Simulation summary

TASK run on T2-Al2MgC2 finished: computed bandgap = 2.55 eV